We ran rev-vdW-DF2 on the Mn_6 cluster on α-cristobalite SiO₂(101) (2.4 OSiMe3/nm², 2.4 OH/nm²) (lowest total energy among the structures sampled, no cluster-surface reaction) (remark: the same calculation in r2SCAN+rVV10 missed its lab check; may include a change of the surface itself; an atom lies within the surface; rests on an intact structure that is metastable against reacting with the surface; its magnetic state differs between methods) and found that its per-atom atomisation energy of the adsorbed cluster into gas-phase atoms, leaving the clean slab is 1.61 eV, its ΔE of fission into supported clusters of size 4 and 2 is 3.70 eV and its ΔE of fission into supported clusters of size 3 and 3 is 3.89 eV. When Fe2 cluster on defective freestanding 1L-MoS₂, with 1 of every 16 top-face S atoms missing (lowest total energy among the structures sampled, no cluster-surface reaction) is calculated with HSE06+D3(BJ)//r2SCAN+rVV10 (remark: the same calculation in r2SCAN+rVV10 missed its lab check; its magnetic state differs between methods), the per-atom atomisation energy of the adsorbed cluster into gas-phase atoms, leaving the clean slab is 2.66 eV. When a 5-atom Pt cluster on monolayer 1T-PtSe2 (lowest form found, unreacted with the surface) is calculated with GGA-PBEsol (remark: the same calculation in r2SCAN+rVV10 missed its lab check; rests on an intact structure that is metastable against reacting with the surface; the program warned about an electronic state), the per-atom atomisation energy of the adsorbed cluster into gas-phase atoms, leaving the clean slab is 4.55 eV. We ran GGA-PBEsol on an adsorbed Sn2 cluster on fully H-capped 4H-SiC(0001) (one Si–H bond per top-layer Si) (lowest total energy among the structures sampled, no cluster-surface reaction) (remark: the same calculation in r2SCAN+rVV10 missed its lab check; the program warned about an electronic state) and found that its per-atom atomisation energy of the adsorbed cluster into gas-phase atoms, leaving the clean slab is 1.52 eV. We ran HSE06+D3(BJ)//r2SCAN+rVV10 on Re_2 on hydroxylated m-HfO₂(1̄11) (2.3 terminal and 2.3 bridging OH groups per nm²) (lowest-energy configuration found, surface reaction allowed) (remark: the same calculation in r2SCAN+rVV10 missed its lab check; it reacts with the surface, and a lower structure may well be missing) and found that its per-atom atomisation energy of the adsorbed cluster into gas-phase atoms, leaving the clean slab is 3.40 eV. We ran rev-vdW-DF2 on Sn_6 on β-Si₃N₄(101̄0) (4.5 NH₂ nm⁻² and 4.5 NH nm⁻²) (lowest total energy among the structures sampled, no cluster-surface reaction) (remark: the same calculation in r2SCAN+rVV10 missed its lab check; the program warned about an electronic state) and found that its per-atom atomisation energy of the adsorbed cluster into gas-phase atoms, leaving the clean slab is 2.82 eV. We ran HSE06+D3(BJ)//r2SCAN+rVV10 on a cluster of 6 Mn atoms on adsorbate-free Si(100) in the p(2×2) buckled-dimer reconstruction (lowest total energy among the structures sampled, no cluster-surface reaction) (remark: the same calculation in r2SCAN+rVV10 missed its lab check; an atom lies within the surface; the flat form isn't level) and found that its per-atom atomisation energy of the adsorbed cluster into gas-phase atoms, leaving the clean slab is 2.83 eV. When a 2-atom Co cluster on monolayer MoTe2 (lowest form found, unreacted with the surface) is calculated with r2SCAN+rVV10 (remark: this method missed its lab check; an atom lies within the surface; a much lower form may have been missed; rests on an intact structure that is metastable against reacting with the surface; the flat form isn't level), the per-atom atomisation energy of the adsorbed cluster into gas-phase atoms, leaving the clean slab is 3.04 eV. We ran RPBE on a 3-atom Sb cluster on TiN(111) capped by 1 ML NH occupying the N sites of the following layer (lowest total energy among the structures sampled, no cluster-surface reaction) (remark: the same calculation in r2SCAN+rVV10 missed its lab check; a lower flat form between the capping groups may have been missed; another search's cluster is lower in this method; an idealized termination) and found that its per-atom atomisation energy of the adsorbed cluster into gas-phase atoms, leaving the clean slab is 1.73 eV. When Nb2 cluster adsorbed on clean InP(110) (lowest-energy configuration found, surface reaction allowed) is calculated with HSE06+D3(BJ)//r2SCAN+rVV10 (remark: the same calculation in r2SCAN+rVV10 missed its lab check; an atom lies within the surface; the lowest form lies wholly beneath the top layer; it reacts with the surface, and a lower structure may well be missing), the per-atom atomisation energy of the adsorbed cluster into gas-phase atoms, leaving the clean slab is 6.03 eV.